1. GaAlInB2N5 [Cm], -2.4% biaxial strain in the (001) plane, other dimensions held: r2SCAN average nearest-neighbour interatomic distance 1.686 angstrom, d_min(Al–first shell) 1.845 angstrom, d_max from Al to its first coordination shell 1.879 angstrom
2. Cs2MoO2S2 [C2/c], -2.4% (001) biaxial strain: vdW-DF cell volume per atom 28.9 Å³/atom